Simulation summary

Compound & Case & Theory & r(N-Al) at the TS, bond formed [angstrom] & r(Si-F) at the TS, bond formed [angstrom] & Silicon-nitrogen distance in the transition-state geometry, for the bond that breaks [angstrom] & Fluorine-aluminum distance in the transition-state geometry, for the bond that breaks [angstrom] & Lower bound on the magnitude of the transition-state imaginary frequency [cm⁻¹] \\
\hline
α-AlF3(01-12) (CN = 5 site) & ligand transfer F* + Si(CH3)3(NMe2) → NMe2* + SiF(CH3)3, which hands NMe2 to a top Al atom (originally bonded to 5 F), 1.92 nm^2 surface supercell & r2SCAN+rVV10 & 1.93 & 1.83 & 2.77 & 1.77 & 131 \\